An In atom (with a share of the trapped electrons; neighbours O at 2.16, 2.19, 2.29 and 2.33 Å; nearest metal Ga at 2.70 Å; 4.15 Å from the defect) at interstitial H (charge -1; as a hydroxyl; nearest metals In at 2.4 Å, In at 2.5 Å, Zn at 2.6 Å, Zn at 2.8 Å and Ga at 3.1 Å) in amorphous InGaZnO4 with a low mass density of 5.24 g cm⁻³ was studied in r2SCAN meta-GGA (remark: a learned potential made the glass; metals trap two of the electrons, and in HSE06 such forms are almost never as stable as charge +1; includes a lasting rearrangement of the glass), where its gain of s electrons in the atom's sphere (relative to the same atom without the defect) equals 0.12.